DFT results

hexagonal Sc3P2Te in P6_3/mmc, no. 194 / DFT (r2SCAN) / plasma energy ħω_p (r2SCAN): 3.02 eV / r2SCAN resistivity of a square wire of width 8 nm at room temperature: 26.7 micro-ohm cm / phonon contribution to the resistivity at 77 K (Ziman formula, r2SCAN meta-GGA): 1.74 micro-ohm cm / τ_Drude (300 K, r2SCAN): 28.8 fs / relative temperature coefficient of the electron-phonon resistivity, d(ln ρ)/dT, at room temperature: 0.399 % per K / r2SCAN electrical resistivity anisotropy ratio (max/min): 51.96
monoclinic Ag2ZnSiTe2S2 in C2, no. 5 / hybrid DFT (HSE06) / calculated energy gap: 1.64 eV
cubic TaO in Pm-3m, no. 221, wavelength: 633, thickness: 10 / DFT (r2SCAN) / b*: -6 / chroma C*: 8 / planar-surface αs: 44 % / T_vis (daylight, 10 nm thick film): 28 % / width of the spectral range with hyperbolic behavior: 0.00 eV / difference in %R between polarizations (λ = 633 nm): 0 points
rhombohedral ordered Mg0.8Zn0.2Se in R3m, no. 160 / G0W0@r²SCAN, before the exciton / calculated G0W0 band gap without excitonic effects: 3.60 eV